Simulation summary

When an oxygen divacancy (Va$_\text{O}$–Va$_\text{O}$) in monoclinic O$_2$Zr (No. 14) (charge -1, spin 1/2, on the O site with 4 Zr at a mean 2.21 Å and the O site with 4 Zr at a mean 2.21 Å, about Ci symmetry, nucleus: Zr with 6 O at 2.05 to 2.29 Å, 3.36 Å from the atom with the most spin, mean of 2 alike) is calculated with DD-PBE0 on HSE06 geometries (remark: not checked against measurements), the C$_Q$(⁹¹Zr) is -31.6 MHz.
When C on O's site in HfZrO4 (Pc) (polar orthorhombic phase, Hf and Zr in alternate (001) planes, charge +3, spin 1/2, on the O site with 2 Hf and 2 Zr at a mean 2.19 Å, about C1 symmetry, nucleus: Zr with 6 O at 2.06 to 2.19 Å and 1 C at 2.32 Å, 2.32 Å from the atom with the most spin) is calculated with PBEsol on HSE06 geometries, the C$_Q$(⁹¹Zr) is 17.6 MHz and the Voronoi spin population of the atom is 0.085 electrons.